## argutite (GeO2), Nb-on-Ge substitution, 1 in 8
DFT-r2SCAN results
M_tot per cell: 1 Bohr magnetons
maximum local spin moment: 0.531 Bohr magnetons

## PdBa4P2 in I-42d, Co-on-Pd substitution, 1 in 4
PBEsol+SOC results
remark: doubtful: the moment doesn't fit the electron count, so bands are partly filled on this k-mesh
M_tot per cell: 1.341 Bohr magnetons
maximum local spin moment: 1.562 Bohr magnetons
maximum magnitude of the site-projected orbital moment: 0.272 Bohr magnetons

## CuBC4N4 in P-43m, Zn-on-B substitution, 1 in 4
r²SCAN-L results
M_tot per cell: 1 Bohr magnetons
maximum local spin moment: 0.209 Bohr magnetons

## SiO2 in I-42d, Fe substituting for Si, 6.25% Fe
DFT-PBEsol results
M_tot per cell: 4 Bohr magnetons
maximum local spin moment: 2.881 Bohr magnetons

## Cd6STe5 in P3m1, neutral Cd vacancy (site 4 of 6), 36-atom cell
DFT-PBEsol results
remark: doubtful
M_tot per cell: 0.218 Bohr magnetons
maximum local spin moment: 0.035 Bohr magnetons

## Ag5CaF8 in I-4, Cu-on-Ag substitution (4-fold site), 1 in 10
DFT-HSE06 results
M_tot per cell: 0.000 Bohr magnetons
maximum local spin moment: 0.818 Bohr magnetons

## Mg2SiO4 in I-42d, N substituting for O, 1 in 24
v2-sregTM results
M_tot per cell: 1.014 Bohr magnetons
maximum local spin moment: 0.545 Bohr magnetons

## 2H-WS2 in P6_3/mmc, Co-on-W substitution, 1 in 8
rev-vdW-DF2 results
remark: doubtful: the moment doesn't fit the electron count, so bands are partly filled on this k-mesh
M_tot per cell: 2.128 Bohr magnetons
maximum local spin moment: 1.286 Bohr magnetons

## Al3In3PAs5 in R3, Sn-on-Al substitution (site 3 of 3), 1 in 6
DFT (LDA) results
remark: doubtful
M_tot per cell: 0.001 Bohr magnetons
maximum local spin moment: 0.000 Bohr magnetons

## AlN in R3m, C-on-N substitution (site 2 of 5), 1 in 35
PBEsol+D4 results
M_tot per cell: 1 Bohr magnetons
maximum local spin moment: 0.370 Bohr magnetons

## Al2GaSc2N5 in R3m, neutral Al vacancy (site 1 of 2), 40-atom cell
r²SCAN+D3(BJ) results
M_tot per cell: 2.955 Bohr magnetons
maximum local spin moment: 0.471 Bohr magnetons

## Bi2Ca2RbCs in P4mm, neutral Bi vacancy (site 1 of 2), 24-atom cell
RS-DDH results
M_tot per cell: 1 Bohr magnetons
maximum local spin moment: 0.051 Bohr magnetons

## SrRu2IrGa4 in R-3m, Mn substituting for Ir, 1 in 4
HSE12s results
remark: doubtful
M_tot per cell: 4.591 Bohr magnetons

## As2SSe2 in C2/m, I substituting for Se (3-fold site), 1 in 12
DFT (LDA) results
remark: doubtful
M_tot per cell: 0.000 Bohr magnetons
maximum local spin moment: 0.000 Bohr magnetons

## CoK5PoO2 in P4/mmm, Bi-on-Po substitution, 1 in 4
DFT-r2SCAN results
M_tot per cell: 9 Bohr magnetons
maximum local spin moment: 1.901 Bohr magnetons

## TlSrSCl in R3m, N-on-S substitution, 1 in 7
rVV10 results
M_tot per cell: 1 Bohr magnetons

## 6H-ZnS in P6_3mc, Mn-on-Zn substitution (site 3 of 3), 1 in 18
r²SCAN+rVV10 results
M_tot per cell: 5 Bohr magnetons
maximum local spin moment: 4.302 Bohr magnetons

## In2MgSe4 in P-42m, neutral In vacancy, 28-atom cell
TASK results
M_tot per cell: 1 Bohr magnetons
maximum local spin moment: 0.149 Bohr magnetons

## Al2FeMn in Fm-3m, neutral Fe antisite on the Al site, 32-atom cell
DFT-r2SCAN results
remark: doubtful
M_tot per cell: 43.37 Bohr magnetons

## α-Ga2O3 in R-3c, Se-on-Ga substitution, 1 in 16
r²SCAN+D3(BJ) results
M_tot per cell: 1 Bohr magnetons
maximum local spin moment: 0.312 Bohr magnetons

## Ca2GeO4 in Fddd, Ga-on-Ge substitution, 1 in 6
AM05 results
M_tot per cell: 0.999 Bohr magnetons
maximum local spin moment: 0.165 Bohr magnetons

## Cu2BaO2 in I4_1/amd, Zr-on-Cu substitution, 1 in 12
r²SCAN+rVV10 results
M_tot per cell: 1 Bohr magnetons
maximum local spin moment: 0.182 Bohr magnetons

## Zn5CdSSe5 in P3m1, Ga-on-Zn substitution (site 1 of 5), 1 in 15
SOGGA results
remark: doubtful: the moment doesn't fit the electron count, so bands are partly filled on this k-mesh
M_tot per cell: 0.875 Bohr magnetons
maximum local spin moment: 0.198 Bohr magnetons

## spinel VMg2O4, Ti-on-vanadium substitution, 1 in 4
DFT-HSE06 results
M_tot per cell: 3 Bohr magnetons
maximum local spin moment: 0.814 Bohr magnetons